Computed values

At the DFT (LDA) level, the (100) surface of orthorhombic MgSiN2 (Pna21) (5.3 Å film) (remark: doubtful: it includes the strain energy of another functional's geometry) shows a surface energy of 1.95 J/m2.
At the PET-OMat-S+D3(BJ) (machine-learned potential) level, ordered In₀.₆Al₀.₂Ga₀.₂As (Cm) shows an E_f of -0.23 eV/atom.
At the DFT-r2SCAN level, the (001) surface of YbSi (Cmcm) (7.7 Å film) shows a vacuum work function of 3.59 eV.
According to DFT-PBE, the (112̄0) face of Al₃As₂P (P3m1) (6.0 Å thick layer) has a valence band maximum below the vacuum level of 5.41 eV.
According to DFT-PBEsol, Al₃Fe₂Ni (P3̄m1) has a mean atomic volume of 11.5 Å3/atom.
According to optB88-vdW, a (11-20) film of LuLa (about 11 Å thick) has a N(E) within ~0.2 eV of EF of 1.652 states/eV per atom.
At the DFT-PBEsol level, the (001) face of CN₂Ti₃ (Immm) (18.0 Å thick layer) shows a surface energy of 2.96 J/m2.
According to DFT-PBE, the (100) face of GeNiPd (P4/nmm) (5.5 Å thick layer) has a vacuum work function of 4.57 eV.
At the DFT-r2SCAN level, the (100) surface of In3AsSb2 (I-4m2) (6.8 Å film) shows a valence band maximum below the vacuum level of 4.82 eV.
According to PBE+D3(BJ), CdI2-type HfSe₂ has an a-axis length of 3.720 angstrom, a lattice parameter c of 6.085 angstrom, a ρ of 7.661 g/cc, an average nearest-neighbor distance of 2.670 angstrom and an avg. interlayer spacing of 6.085 angstrom. Experiment gives it a = 3.75, c = 6.16 Å (X-ray diffraction) and a density of 7.46 g/cm³.
At the SevenNet-l3i5 (machine-learned potential) level, CoNi₂S₂Sn₂ (C2/m) shows a bulk modulus of 72 GPa.
At the DFT-PBEsol level, the (0001) surface of hcp Cu (P63/mmc) (6.2 Å film) shows an average nearest-neighbor distance of 2.507 angstrom, a distance between the top and bottom atomic planes of the slab of 4.087 angstrom and a closest atom–atom distance of 2.507 angstrom.